Q: What does HSE06 on r2SCAN geometries give for an O atom (bonded to 3 In; 3.73 Å from the defect) at an O vacancy (charge +2; the missing O was bonded to 4 In; nearest metals In at 2.1 Å, In at 2.4 Å, In at 2.4 Å, In at 2.7 Å and In at 3.6 Å) in non-crystalline In–Ga–Zn oxide with [In]:[Ga]:[Zn] = 10:1:1 (remark: such values missed their lab check; a learned potential made the glass)?
A: The nuclear quadrupole coupling constant C_Q of ¹⁷O is 6.02 MHz.

Task: estimate the LAK on r2SCAN geometries result for an O atom (bonded to 4 In; 2.75 Å from the defect) at interstitial H (charge -1; as a hydroxyl; nearest metals Zn at 2.5 Å, In at 2.5 Å, In at 2.7 Å, In at 2.8 Å and In at 3.0 Å) in non-crystalline In–Ga–Zn oxide with [In]:[Ga]:[Zn] = 4:1:1 (remark: such values missed their lab check; a learned potential made the glass; metals trap two of the electrons, and in HSE06 such forms are almost never as stable as charge +1; includes a lasting rearrangement of the glass).
Answer: nuclear quadrupole coupling constant C_Q of ¹⁷O -1.41 MHz

Task: estimate the r²SCAN result for an O atom (bonded to 3 Ga; 2.82 Å from the defect) at an O vacancy (charge +2; the missing O was bonded to 4 Ga; nearest metals Ga at 2.1 Å, Ga at 2.2 Å, Ga at 2.3 Å, Ga at 2.5 Å and Ga at 3.4 Å) in Ga$_2$O$_3$ in the amorphous phase (remark: such values missed their lab check; a learned potential made the glass).
Answer: nuclear quadrupole coupling constant C_Q of ¹⁷O 5.53 MHz and η$_Q$ 0.18

Q: What does HSE06 on r2SCAN geometries give for an O atom (bonded to 2 In and 1 Zn; 3.14 Å from the defect) at interstitial H (charge -1; as H on metal; nearest metals Zn at 1.7 Å, Ga at 1.9 Å, Zn at 2.4 Å, Ga at 2.5 Å and In at 3.4 Å) in amorphous In-Ga-Zn oxide (In:Ga:Zn = 1:2:1) (remark: such values missed their lab check; a learned potential made the glass; usually not the lowest form at this charge)?
A: The nuclear quadrupole coupling constant C_Q of ¹⁷O is -4.11 MHz.

Q: What does LAK on r2SCAN geometries give for an O atom (bonded to 1 In and 3 Zn; 3.67 Å from the defect) (the lower in coupling of 2 such) at interstitial H (charge +1; as a hydroxyl; nearest metals Zn at 2.2 Å, In at 2.5 Å, Zn at 2.5 Å, In at 2.5 Å and In at 2.6 Å) in amorphous In-Ga-Zn oxide (In:Ga:Zn = 5:1:6) (remark: such values missed their lab check; a learned potential made the glass)?
A: The nuclear quadrupole coupling constant C_Q of ¹⁷O is -2.04 MHz.

Q: What does LAK on r2SCAN geometries give for an O atom (bonded to 2 In and 1 Zn; to 3 In and 1 Zn without the defect; 2.73 Å from the defect) at an O vacancy with one H 4.4 Å away (charge -1; as H on metal; the missing O was bonded to 3 In; the metals nearest to the vacant site are In at 1.5 Å, In at 2.2 Å, Ga at 2.5 Å, In at 2.7 Å and In at 3.5 Å) in amorphous In-Ga-Zn oxide (In:Ga:Zn = 3:1:2) (remark: such values missed their lab check; a learned potential made the glass; it may ionize in a larger cell; metals trap two of the electrons, and in HSE06 such forms are almost never as stable as charge +1; includes a lasting rearrangement of the glass)?
A: The nuclear quadrupole coupling constant C_Q of ¹⁷O is 1.37 MHz.

Q: What does LAK on r2SCAN geometries give for an O atom (bonded to 3 Ga at 1.81 to 1.93 Å) in gallium zinc oxide (amorphous, 5 Ga per 1 Zn) (melt-quench model no. 5, without defects) (remark: such values missed their lab check; a learned potential made the glass)?
A: The nuclear quadrupole coupling constant C_Q of ¹⁷O is 5.10 MHz.

Task: estimate the r²SCAN result for an O atom (bonded to 2 In and 2 Zn; 3.37 Å from the defect) at interstitial H (charge +1; as a hydroxyl; nearest metals Zn at 2.4 Å, Zn at 2.5 Å, Zn at 2.5 Å, In at 2.6 Å and In at 2.7 Å) in non-crystalline In–Ga–Zn oxide with [In]:[Ga]:[Zn] = 5:1:3 (remark: such values missed their lab check; a learned potential made the glass; the structure isn't a minimum in HSE06; includes a lasting rearrangement of the glass; the sign means little, as η is near 1).
Answer: nuclear quadrupole coupling constant C_Q of ¹⁷O 2.16 MHz and η$_Q$ 0.97